Simulation summary

When an ordered monolayer of the phosphonic acid C4H11O3P (R-PO(OH)2 → RPO3H* + ½ H2, R = butyl) on clean Co(0001) (3.81 molecules per square nanometre, with 1 in the computational cell) is calculated with r²SCAN+rVV10 on rev-vdW-DF2 geometries (remark: not checked against measurements; uncertain by about 0.2 μB), the change in the ferromagnetic slab's spin moment on coating is 0.4 μB per molecule.